DFT results

With HSE06@PBE, we obtain for a sheet of SnSSe (-1% biaxial strain in its plane) (remark: doubtful) an E_vac − E_VBM of 6.65 eV.